Cs2TiO(P2O7) [Pnma]
functional: HSE06 hybrid DFT
calculated direct band gap: 5.66 eV
calculated band gap with SOC: 5.64 eV

Tb2O2(CO3) [Cmcm]
functional: HSE06 hybrid DFT
remark: 4f levels left out
calculated direct band gap: 5.96 eV

Sr2AlO3F [P4/nmm, tetragonal]
functional: HSE06 hybrid DFT
calculated direct band gap: 5.92 eV
calculated band gap with SOC: 5.07 eV

Cs2RhBr4F2 [I4/mmm]
functional: HSE06 hybrid DFT
calculated direct band gap: 1.27 eV

nickel ruthenium fluoride NiRuF6 [R-3, rhombohedral]
functional: HSE06 hybrid DFT
calculated direct band gap: 2.47 eV

KAgSrCl4 [P21/m]
functional: HSE06 hybrid DFT
calculated direct band gap: 4.77 eV
calculated band gap with SOC: 4.66 eV

BaCaGeS4 [P21/m, monoclinic]
functional: HSE06 hybrid DFT
calculated direct band gap: 3.64 eV
calculated band gap with SOC: 3.44 eV

rubidium manganese chromium oxide RbMnCr2O8 [P-1, triclinic]
functional: HSE06 hybrid DFT
calculated direct band gap: 2.69 eV

RbK2YbV2O8 [P-3m1]
functional: HSE06 hybrid DFT
calculated direct band gap: 4.83 eV

BaHf(BO3)2 [R-3c, rhombohedral]
functional: r2SCAN meta-GGA
calculated direct band gap: 5.40 eV
calculated band gap with SOC: 5.38 eV

tantalum molybdenum oxide Ta2MoO6 [P-31m, trigonal]
functional: HSE06 hybrid DFT
calculated direct band gap: 1.26 eV

ScNbNi2Sn2 intermetallic [R3m, rhombohedral]
functional: HSE06 hybrid DFT
calculated direct band gap: 1.35 eV
calculated band gap with SOC: 0.59 eV
calculated minimum direct band gap with spin-orbit coupling: 1.33 eV

La2ZnSnO6 [R-3]
functional: HSE06 hybrid DFT
calculated direct band gap: 4.81 eV
calculated band gap with SOC: 4.80 eV
calculated minimum direct band gap with spin-orbit coupling: 4.80 eV

C10H9BrRu [P21/m, monoclinic]
functional: HSE06 hybrid DFT
calculated direct band gap: 5.13 eV
calculated band gap with SOC: 5.08 eV

sodium gold bromide NaAuBr4 [P21/c, monoclinic]
functional: HSE06 hybrid DFT
calculated direct band gap: 2.08 eV
calculated band gap with SOC: 2.01 eV
calculated minimum direct band gap with spin-orbit coupling: 2.01 eV

BaMgCr2O8 [P-3m1]
functional: HSE06 hybrid DFT
calculated direct band gap: 3.99 eV
calculated band gap with SOC: 3.99 eV